- H2 adsorbed on Al-terminated Al3Ti(110) precovered with 8.6 I per nm², 1.4 nm² cell: rev-vdW-DF2 (remark: the surface itself rearranges; the layer rearranges into a lower form than its reference; the layer has a lower arrangement that the search missed; the search may have missed a lower arrangement of the layer; may include a further rebuilding of the surface) net QTAIM charge on the adsorbate -0.01 e, ΔWF on adsorption 0.00 eV, maximum harmonic vibrational wavenumber of the adsorbate 4270 1/cm
- RuH on Al/Ru-terminated RuAl(110): rev-vdW-DF2 net QTAIM charge on the adsorbate -0.57 e, work-function difference between the surface with and without the adsorbate, one adsorbate per 1.01 nm² -0.18 eV, maximum harmonic vibrational wavenumber of the adsorbate 1795 1/cm
- WCl5 on unpassivated GaN(10-10), molecularly adsorbed at 1.01 per nm²: r2SCAN+rVV10 (remark: at best metastable, as a reacted form is lower in r2SCAN+rVV10) net atoms-in-molecules (Bader) charge on the adsorbate -0.45 e, vacuum-level change caused by the adsorbate 0.81 eV, magnitude of the net Hirshfeld spin moment on the adsorbate 0.84 μ_B
- CF2 on clean 4H-SiC(11-20), molecularly adsorbed at 0.93 per nm²: r2SCAN+rVV10 (remark: at best metastable, as a reacted form is lower in r2SCAN+rVV10) net atoms-in-molecules (Bader) charge on the adsorbate -0.67 e, vacuum-level change caused by the adsorbate 0.20 eV